First-principles data

Q: What does r²SCAN give for Y2ScIn2 (P4/mbm)?
A: The DOS at the Fermi level is 0.71 per eV per atom.

Q: What does r²SCAN give for Fe3 Ni1 Rh12 (P4/mmm, tetragonal)?
A: The DOS at the Fermi level is 0.92 per eV per atom.

Q: What does r²SCAN give for LaMg2AuGa (I4mm)?
A: The DOS at the Fermi level is 0.61 per eV per atom.

Task: estimate the r²SCAN result for Al4 Ga1 Ir3 La2 (P-4m2, tetragonal).
Answer: DOS at the Fermi level 0.68 per eV per atom

Q: What does r²SCAN give for Ge2 La5 Ru3 (I213, cubic)?
A: The DOS at the Fermi level is 0.97 per eV per atom.

Q: What does r²SCAN+rVV10 give for In8SbAs7 (F-43m)?
A: The DOS at the Fermi level is 0.002 per eV per atom.

Task: estimate the r²SCAN result for TaPd6Au (P4/mmm).
Answer: DOS at the Fermi level 0.46 per eV per atom

Q: What does r²SCAN give for Be2 Lu3 Si4 (C2/m, monoclinic)?
A: The DOS at the Fermi level is 0.23 per eV per atom.

Task: estimate the r²SCAN result for Ni1 Ti2 V1 (P4/mmm, tetragonal).
Answer: DOS at the Fermi level 1.02 per eV per atom

Q: What does r²SCAN give for Cu1 Pb1 Tm1 (P63mc, hexagonal)?
A: The DOS at the Fermi level is 0.12 per eV per atom.

Q: What does r²SCAN give for Au2 Sr1 Zn2 (I4/mmm, tetragonal)?
A: The DOS at the Fermi level is 0.40 per eV per atom.

Task: estimate the r²SCAN result for B2 Ir5 Ti2 Zn1 (P4/mbm, tetragonal).
Answer: DOS at the Fermi level 0.20 per eV per atom